Simulation summary

| Crystal | Space group | System | Functional | Remark | Cell volume per atom [Å³ per atom] |
|---|---|---|---|---|---|
| Ga1 Ni1 Pt1 Zr1 | #187 | - | HSE06 | - | 16 |
| YTeH | P-6m2 | -1.2% uniaxial strain along [0001] | MS-PBEl | - | 20 |
| Cd3 Li1 O4 Rb1 | #8 | -0.5% [010] uniaxial strain | MACE-MPA-0 (machine-learned potential) | - | 16 |
| Cr1 Pt5 | #189 | - | TM | not the ground state | 15 |
| Co2 Cu1 Nb3 | #164 | -2% [11-20] uniaxial strain | MACE-MPA-0 (machine-learned potential) | - | 15 |
| Ca1 Mg1 Te2 | #123 | - | PET-OMat-S (machine-learned potential) | - | 30 |
| C1 Ge2 Si2 | #160 | - | HSE06 | - | 17 |
| Ge1 Pb2 Si9 | #156 | - | SCAN | - | 23 |